Simulation summary

formula	space group	case	method	remark	result
4H-silicon carbide	-	Au_i diffusion, path: the lowest for long-range travel within one plane, charge -1	r²SCAN	not checked against measurements	Em 1.53 eV
Si vacancy on Rh-terminated Pnma Rh2Si(100)	-	ideal cut, lowest-energy termination	GGA-PBEsol	the same calculation in r2SCAN missed its lab check on pure metals' adatoms	diffusion barrier Em along [010] 1.66 eV; activation energy for diffusion along [010] (formation + migration), stoichiometric crystal at 300 °C 2.43 eV; migration barrier perpendicular to [010] 2.39 eV; effective diffusion barrier across [010], formation energy plus migration barrier, stoichiometric crystal at 300 °C 3.16 eV
C54 titanium disilicide	Fddd	vacancy-assisted diffusion of substitutional platinum on titanium sites, path: the lowest for long-range travel along one line	GGA-PBEsol	not checked against measurements	Em 4.42 eV
WC (tungsten carbide)	P-6m2	Mo_i diffusion	r²SCAN	not checked against measurements	barrier to migration parallel to the (001) plane 2.10 eV; upper bound on the migration barrier for three-dimensional diffusion 3.55 eV; transition-state solution energy of Mo, highest saddle, vs. elemental bulk Mo 13.51 eV
Si (silicon)	-	vacancy-assisted diffusion of substitutional bismuth on silicon sites, path: the lowest for long-range travel, charge -1	r²SCAN	a change of spin could lower the barrier	Em 1.98 eV
Ta (tantalum)	Im-3m	vacancy-assisted diffusion of substitutional copper on tantalum sites, path: the lowest for long-range travel	RPBE	-	Em 0.95 eV
isolated Al adatom on an (210)-oriented fcc Al surface	-	ideal cut	r²SCAN	this method missed its lab check; this ideal face wouldn't be stable in equilibrium	diffusion barrier Em along [001] 0.62 eV; migration barrier perpendicular to [001] 0.79 eV
single Si atom adsorbed on the (10-11) surface (Ca/Si termination) of R-3m-structured CaSi2	-	ideal cut, lowest-energy termination	RPBE	the same calculation in r2SCAN missed its lab check on pure metals' adatoms; a lower path may exist; uses lower magnetic states in which it wasn't relaxed; this ideal face wouldn't be stable in equilibrium	migration barrier perpendicular to [010] 2.06 eV
GaN (gallium nitride)	-	P_i diffusion, path: the lowest for long-range travel within one plane, charge +3	r²SCAN	not checked against measurements	Em 1.04 eV; migration volume ΔVm = ∂Em/∂P 2.2 Å3; slope of migration energy vs. tensile biaxial strain in the (001) plane -267 meV/%; smallest signed change in migration barrier per unit tensile strain over all orientations, uniaxial stress along [100] -157 meV/%; highest change in migration barrier per unit tensile strain over all orientations, uniaxial stress along [100] -50 meV/%
diffusion of the Ti self-interstitial along the metastable form of the coincidence interface of C54 TiSi2(001) with N-terminated wurtzite AlN(000-1)	-	matched at 4:9 surface cells, rotated by 0.1°, AlN strained by 2.5% and 1.9%, with a the shortest axis and c the longest	RPBE	the same calculation in r2SCAN missed its lab check; an idealized interface; the defect's lowest form includes an antisite, and might come apart; a path might leave an antisite behind; not relaxed in its magnetic state; the clean interface may be only metastable	diffusion barrier along [110] 2.31 eV; migration activation energy in-plane, at right angles to [110] 2.66 eV; migration barrier along the easiest direction, referenced to bulk 1.36 eV; migration barrier in the easiest direction minus the bulk's, plus the segregation energy -2.31 eV
Ru2Si	Pnma	ruthenium vacancy	GGA-PBEsol	the same calculation in r2SCAN missed its lab check on diffusion in compounds	migration barrier along the a axis 1.96 eV; diffusion activation energy Q along the a axis, defect formation plus migration, stoichiometric composition at 300 °C 3.61 eV; migration barrier along b 1.61 eV; Qb (formation plus migration), stoichiometric composition at 300 °C 3.26 eV; migration barrier along c 2.01 eV; Q∥c (formation plus migration), stoichiometric crystal at 300 °C 3.66 eV
AlAs (aluminum arsenide)	-	Cl_i diffusion, path: the lowest for long-range travel, charge +1	r²SCAN	not checked against measurements	Em 1.27 eV; migration volume ΔVm = ∂Em/∂P 3.2 Å3; dE_m/dε for in-plane biaxial strain, (001) plane (ε > 0 in tension, min. over orientations) -50 meV/%; dE_m/dε for in-plane biaxial strain, (001) plane (ε > 0 in tension, max. over orientations) 52 meV/%; smallest signed change in migration barrier per unit tensile strain over all orientations, uniaxial stress along [110] -25 meV/%; highest change in migration barrier per unit tensile strain over all orientations, uniaxial stress along [110] 28 meV/%
Mo_ad on bcc-Mo(111)	-	in a larger cell of 135 sites, ideal cut	RPBE	the same calculation in r2SCAN missed its lab check; this ideal face wouldn't be stable in equilibrium	activation energy for migration 1.89 eV
Al2La	Fd-3m	La on Al's site paired with one Al vacancy	r²SCAN	this method missed its lab check on diffusion in compounds	Em 1.73 eV; Ea of diffusion including the defect formation energy, stoichiometric compound at 300 °C 4.40 eV
CuAl2	I4/mcm	interstitial Al	r²SCAN	this method missed its lab check on diffusion in compounds; its lowest form is Al on Cu's site plus Cu interstitial	activation energy for migration within the ab plane 0.84 eV; basal-plane diffusion activation energy Q, E_f + Em, stoichiometric composition at 300 °C 2.40 eV; migration energy in the basal plane, referenced to the lowest-energy metastable state on the migration path 0.19 eV; migration barrier along c 1.16 eV; Q∥c (formation plus migration), stoichiometric crystal at 300 °C 2.72 eV; activation energy for c-axis migration, measured from the lowest-lying metastable configuration on the path 0.50 eV
cubic boron nitride	-	W_i diffusion, path: the lowest for long-range travel, charge +2	HSE	not checked against measurements	Em 1.98 eV
diffusion of the Mo self-interstitial along the coincidence interface of tetragonal MoSi2(110) with TiN(001)	-	matched at 6:12 surface cells, rotated by 1.7°, TiN strained by 2.7% and -3.8%	GGA-PBEsol	the same calculation in r2SCAN missed its lab check; an idealized interface; the defect's lowest form includes an antisite, and might come apart; a path might leave an antisite behind	diffusion barrier along [-111] 2.38 eV; migration activation energy in-plane, at right angles to [-111] 2.38 eV; migration barrier along the easiest direction, referenced to bulk 1.14 eV; migration barrier in the easiest direction minus the bulk's, plus the segregation energy -5.64 eV
AlCTi2	P6_3/mmc	ruthenium diffusion by exchange with a vacancy, on Al's site, paired with a vacancy of Al	PBEsol on r²SCAN geometries	not checked against measurements; a lower path may be missing; activation energies built on it missed their lab check	barrier to migration parallel to the (001) plane 0.90 eV; highest transition-state energy among the impurity hops, referenced to the ground-state impurity–vacancy complex 0.48 eV
TaSi2 (tantalum disilicide)	P6_222	platinum diffusion by exchange with a vacancy, on Si's site, paired with a vacancy of Si	RPBE on r²SCAN geometries	not checked against measurements; activation energies built on it missed their lab check	diffusion barrier along [001] 0.82 eV; upper bound on the migration barrier for three-dimensional diffusion 0.83 eV; highest transition-state energy among the impurity hops, referenced to the ground-state impurity–vacancy complex 0.82 eV
Ni vacancy on Ni/Si-terminated δ-Ni2Si(101)	-	ideal cut, lowest-energy termination	RPBE	the same calculation in r2SCAN missed its lab check on pure metals' adatoms	diffusion barrier Em along [010] 0.77 eV; activation energy for diffusion along [010] (formation + migration), stoichiometric crystal at 300 °C 1.07 eV; migration barrier perpendicular to [010] 1.47 eV; effective diffusion barrier across [010], formation energy plus migration barrier, stoichiometric crystal at 300 °C 1.77 eV
RuAl (ruthenium aluminide)	Pm-3m	titanium diffusion by exchange with a vacancy, on Al's site, paired with a vacancy of Al	r²SCAN	not checked against measurements; activation energies built on it missed their lab check	migration barrier in all three dimensions 3.57 eV; highest transition-state energy among the impurity hops, referenced to the ground-state impurity–vacancy complex 3.57 eV
diffusion of the Al self-interstitial in bulk CoAl	-	-	r²SCAN	this method missed its lab check; the defect's lowest form includes an antisite, and might come apart; a path might leave an antisite behind; the host has moments that may be an artifact; not relaxed in its magnetic state	migration energy barrier 0.62 eV
Pt2Si (diplatinum silicide)	I4/mmm	V_Pt–V_Si complex	RPBE	the same calculation in r2SCAN missed its lab check on diffusion in compounds; a lower path may exist	migration barrier along c 1.28 eV; Q∥c (formation plus migration), stoichiometric crystal at 300 °C 3.34 eV; activation energy for c-axis migration, measured from the lowest-lying metastable configuration on the path 1.11 eV
Ru adatom on the (10-10) surface of hcp Ru	-	in a larger cell of 165 sites, ideal cut, lowest-energy termination	RPBE	the same calculation in r2SCAN missed its lab check; may include the magnetism of the slab's underside; uses lower magnetic states in which it wasn't relaxed	diffusion barrier Em along [010] 0.48 eV; migration barrier perpendicular to [010] 1.05 eV
isolated Rh adatom on an (331)-oriented fcc Rh surface	-	ideal cut	RPBE	the same calculation in r2SCAN missed its lab check	diffusion barrier Em along [-110] 0.60 eV; sum of the formation and migration energies for diffusion along [-110] 1.06 eV
Mo3Al	Pm-3n	Mo on Al's site paired with one Al vacancy	RPBE	the same calculation in r2SCAN missed its lab check on diffusion in compounds	Em 3.47 eV; Ea of diffusion including the defect formation energy, stoichiometric compound at 300 °C 7.61 eV
zinc-blende Si0.5Ge0.5	F-43m	Au_i diffusion, an ordered alloy, path: the lowest for long-range travel, charge -1	GGA-PBEsol	not checked against measurements	Em 0.65 eV
diffusion of the Ni self-interstitial along the (011) twin boundary in MnP-type NiSi	-	-	GGA-PBEsol	not checked against measurements	diffusion barrier along [100] 1.28 eV; diffusion barrier along [01-1] 1.19 eV
c-indium(III) oxide	-	vacancy-assisted diffusion of substitutional hafnium on indium sites, path: the lowest for long-range travel, charge -2	r²SCAN	not checked against measurements	Em 2.97 eV; migration volume ΔVm = ∂Em/∂P -2.1 Å3; dE_m/dε for in-plane biaxial strain, (001) plane (ε > 0 in tension, min. over orientations) -129 meV/%; dE_m/dε for in-plane biaxial strain, (001) plane (ε > 0 in tension, max. over orientations) 138 meV/%; smallest signed change in migration barrier per unit tensile strain over all orientations, uniaxial stress along [110] -77 meV/%; highest change in migration barrier per unit tensile strain over all orientations, uniaxial stress along [110] 110 meV/%
Ti5Si3 (pentatitanium trisilicide)	P6_3/mcm	ruthenium diffusion by exchange with a vacancy, on Ti's site, paired with a vacancy of Ti	r²SCAN	not checked against measurements; activation energies built on it missed their lab check	diffusion barrier along [001] 3.01 eV; upper bound on the migration barrier for three-dimensional diffusion 3.77 eV; highest transition-state energy among the impurity hops, referenced to the ground-state impurity–vacancy complex 2.91 eV
diffusion of the Sc vacancy in bulk L12 Al3Sc	-	-	r²SCAN	not checked against measurements	migration energy barrier 3.87 eV
diffusion of the N self-interstitial in bulk WC-type TaN	-	-	RPBE	not checked against measurements	migration energy barrier 2.42 eV